Calculated properties

Within r²SCAN, Hf4Pd7Ga6 (space group Im-3m) is found to have a colour CIELAB (L*) of 73, a colour CIELAB (a*) of 0.00, a colour CIELAB (b*) of -1 and a colour CIELAB (C*) of 1. Within r²SCAN, LaCo3Ga2 (space group P6/mmm) is found to have a largest spin moment within a sphere of 1.44 μB. GaPd4Y5 (space group P4/mmm, #123) was studied in r²SCAN, where its electrons per atom (filled shells, Ga 4p) equals 2.3 and its band centre from the Fermi level (filled shells, Ga 4p) equals -1.95 eV. AsLa2Sn (space group Cmcm, #63) was studied in r2SCAN+rVV10, where its states at the Fermi level equals 0.50 per eV per atom. AcHPdSb (space group P3m1, #156) was studied in r²SCAN, where its states at Fermi level with spin-orbit coupling equals 0.24 per eV per atom. KTlCdBr6 (space group P312) was studied in r2SCAN+rVV10, where its distance to the next valence band equals 0.00 eV. Cr2O8Ti (space group C2/c, #15) was studied in r2SCAN+rVV10, where its elastic constant (C44) equals 9.7 GPa, its elastic constant (C55) equals 29.6 GPa, its elastic constant (C66) equals 8.6 GPa, its elastic constant (C15) equals -21.7 GPa, its elastic constant (C25) equals 0.6 GPa and its elastic constant (C35) equals -17.5 GPa. Na2Mn2Fe(PO4)3 (space group C2) was studied in r2SCAN+U, where its field gradient Vzz (Fe) equals -4.12 ×10²¹ V/m² and its field gradient's asymmetry (Fe) equals 0.13. K2BaHg2Se4 (space group C2/m) was studied in HSE06, where its calculated least direct gap equals 1.59 eV, its calculated band gap with spin-orbit coupling equals 1.50 eV and its calculated least direct gap with spin-orbit coupling equals 1.50 eV. Within r2SCAN+U, CrNb3O12Sr4 (space group Im-3m, #229) is found to have an electrons per atom (filled shells, Cr 3d) of 4.1, a band centre from the Fermi level (filled shells, Cr 3d) of -4.39 eV, an electrons per atom (filled shells, Nb 4d) of 2.8, a band centre from the Fermi level (filled shells, Nb 4d) of -6.20 eV, an electrons per atom (filled shells, O 2p) of 5.1 and a band centre from the Fermi level (filled shells, O 2p) of -5.72 eV. Within r²SCAN, Ir4PdAl5 (space group P4/mmm) is found to have a wavelength (dip in reflectance) of 400 nm and a reflectance (dip in reflectance) of 34 %. Within r2SCAN with spin–orbit coupling, zinc diphosphide (space group Pna21, #33) is found to have a valence spin splitting of 0.00 meV and a conduction spin splitting of 7 meV. tetragonal pentatantalum trisilicide was studied in r²SCAN, where its colour CIELAB (L*) equals 77, its colour CIELAB (a*) equals 0.00, its colour CIELAB (b*) equals 5 and its colour CIELAB (C*) equals 5. CeLa2P3 (space group P-3m1, #164) was studied in r2SCAN+rVV10, where its site moments (Ce) equals 0.81 μB. Within r²SCAN, BLuRh3 (space group Pm-3m, #221) is found to have a Curie temperature of 62 K, a mean field temperature of 77 K, a Curie Weiss temperature of 77 K and a magnon bandwidth of 389 meV. Within r²SCAN, CaGe2O7Pu (space group C2, #5) is found to have a volume of 14.5 Å³ per atom.